Calculated properties

Bi5AsSe4Te5 (P3m1, No. 156)
functional: GFN1-xTB (tight binding)
remark: without LO-TO splitting
highest-frequency Γ mode without LO–TO splitting: 223 cm⁻¹

MoHfN2 (P-6m2, No. 187)
functional: DFT-PBE
remark: doubtful
Fermi velocity averaged over the Fermi surface: 2.733 10⁵ m/s

TaSiAs (P4/nmm), +1% biaxial strain in the (001) plane
functional: DFT-r2SCAN
density of states within about 0.2 eV of the Fermi energy: 0.264 states/eV per atom
strain energy: 3.491 meV per atom
average of the two in-plane principal stresses (tension taken as positive): 3.353 GPa

Cd3S2Se (P3m1, No. 156)
functional: DFT-r2SCAN
atomic volume: 26.5 Å³/atom